DFT results

At the HSE03 level, a (001)-oriented surface of cobalt diselenide (CoSe₂) in C2/m, #12 (8.0 Å film) shows a theoretical band gap of 0.00 eV. In experiments on bulk CoSe2 (pyrite, Pa-3), the band gap is 0 eV (a metal, no gap).

At the r2SCAN+SOC level, a neutral zirconium interstitial in Ga₂Pd₄ZrSc in P6̄m2, #187 (32-atom cell) shows a density of states within about 0.4 eV of the Fermi level of 0.488 states/eV per atom.